1. clean Si(100)-p(2×2) (buckled dimers) + 3.4 HCl/nm², recoil ejection of SiCl from the surface, kick along the outward normal to the group SiCl as a whole, which has 3 Si-Si bonds to the surface and whose Si lies 1.95 Å below the highest atom, 1.18 nm² cell at 0 K, one trajectory after a recoil of 10.13 eV: r2SCAN molecular dynamics kinetic energy of the SiCl along the normal (at 9.46 fs) 9.13 eV, kinetic energy of the SiCl along the normal (at 19.58 fs) 6.96 eV, kinetic energy of the SiCl along the normal (at 32.64 fs) 4.42 eV, kinetic energy of the SiCl along the normal (at 47.73 fs) 3.01 eV, kinetic energy of the SiCl along the normal (at 65.33 fs) 2.18 eV, kinetic energy of the SiCl along the normal (at 85.13 fs) 1.47 eV
2. dimerized Si$_{0.5}$Ge$_{0.5}$(100) (2×1) with one Cl adsorbed on every dimer atom, recoil ejection of SiCl from the surface, kick along the outward normal to the group SiCl as a whole, which has 3 Si-Ge bonds to the surface and whose Si lies 2.03 Å below the highest atom, 1.22 nm² cell at 0 K, one trajectory after a recoil of 7.69 eV: r2SCAN molecular dynamics kinetic energy of the SiCl along the normal (at 12.38 fs) 6.56 eV, kinetic energy of the SiCl along the normal (at 24.25 fs) 4.62 eV, kinetic energy of the SiCl along the normal (at 37.85 fs) 3.06 eV, kinetic energy of the SiCl along the normal (at 54.86 fs) 2.27 eV, kinetic energy of the SiCl along the normal (at 74.87 fs) 1.85 eV, kinetic energy of the SiCl along the normal (at 98.87 fs) 1.47 eV